First-principles data

A neutral vacant Al site in tetragonal BaAl2Si2 (space group #139) (calculated in a cell of 25 atoms) was studied in HSE03+SOC, where its electronic DOS in a window of about ±0.4 eV centered on the Fermi energy equals 0.320 states/eV per atom.